DFT results

Calculations on the AlIn2Sb3 (100) surface (Pmmn, orthorhombic) (7.5 Å film) with DFT-r2SCAN yield a density of states within about 0.2 eV of the Fermi energy of 0.380 states/eV per atom. With DFT-r2SCAN, we obtain for the Ga2Pt4Ca3 (001) surface (C2/m, monoclinic) (16.9 Å film) a mean NN distance of 2.668 Å, a film thickness (nucleus to nucleus) of 15.13 Å and a shortest interatomic contact of 2.503 Å.